NdPt2B2C [I4/mmm] by r²SCAN => modulus of rigidity (G) 87 GPa, elastic modulus 230 GPa
mercury(II) metavanadate [C2/m] by r²SCAN+U => modulus of rigidity (G) 21 GPa, elastic modulus 52 GPa
ordered SnAs$_{0.25}$P$_{0.75}$ [R-3] by r²SCAN+rVV10 => modulus of rigidity (G) 14 GPa, elastic modulus 34 GPa
BaPbHf2(BO3)4 [R-3] by r²SCAN => modulus of rigidity (G) 46 GPa, elastic modulus 121 GPa
Mg$_{2}$IrTcO$_{6}$ [P-1] by r²SCAN => modulus of rigidity (G) 76 GPa, elastic modulus 200 GPa
BaPdCu [P-6m2] by LDA => modulus of rigidity (G) 23 GPa, elastic modulus 62 GPa
PtGe2 [Pnnm] by r²SCAN => modulus of rigidity (G) 61 GPa, elastic modulus 158 GPa
Hg$_{2}$Si$_{3}$O$_{8}$ [P2$_{1}$/c] by r²SCAN => modulus of rigidity (G) 20 GPa, elastic modulus 46 GPa
La$_{5}$Bi$_{2}$O$_{6}$ [I4/mmm] by r²SCAN => modulus of rigidity (G) 26 GPa, elastic modulus 68 GPa
Ag$_{2}$CdGeTe$_{4}$ [I-4] by r²SCAN => modulus of rigidity (G) 14 GPa, elastic modulus 38 GPa
RaAu [Pm-3m] by r²SCAN => modulus of rigidity (G) 12 GPa, elastic modulus 33 GPa
ZrSnSi$_{2}$Se$_{6}$ [Pc] by r²SCAN+rVV10 => modulus of rigidity (G) 19 GPa, elastic modulus 49 GPa
Pb$_{7}$Mn$_{4}$O$_{15}$ [Pc] by r²SCAN+U => modulus of rigidity (G) 28 GPa, elastic modulus 73 GPa
Ca$_{2}$SmTaO$_{6}$ [P2$_{1}$] by r²SCAN => modulus of rigidity (G) 69 GPa, elastic modulus 178 GPa
Sc2Pd4PbGe [P4/mmm] by r²SCAN => modulus of rigidity (G) 34 GPa, elastic modulus 93 GPa
Cs$_{4}$Hg$_{3}$ZnIn$_{2}$Ga$_{2}$Te$_{12}$ [C2/c] by r²SCAN => modulus of rigidity (G) 9 GPa, elastic modulus 23 GPa
AcCdPO [R-3m] by r²SCAN => modulus of rigidity (G) 38 GPa, elastic modulus 99 GPa
Te$_{5}$Se [C2/c] by r²SCAN => modulus of rigidity (G) 5.7 GPa, elastic modulus 14.5 GPa
B$_{22}$P$_{3}$Se$_{4}$ [P-3m1] by r²SCAN => modulus of rigidity (G) 46 GPa, elastic modulus 112 GPa
KNa$_{4}$LiAlAs$_{3}$ [P-1] by r²SCAN => modulus of rigidity (G) 17 GPa, elastic modulus 41 GPa
LiTaW3Si8N16 [R3m] by r²SCAN => modulus of rigidity (G) 67 GPa, elastic modulus 169 GPa
TaRh2GaGe4 [P-4n2] by PBEsol => modulus of rigidity (G) 57 GPa, elastic modulus 151 GPa
K$_{4}$Pr$_{2}$Se$_{2}$S$_{5}$ [P2] by r²SCAN => modulus of rigidity (G) 18 GPa, elastic modulus 45 GPa
PaCoGe [Pnma] by r²SCAN => modulus of rigidity (G) 58 GPa, elastic modulus 151 GPa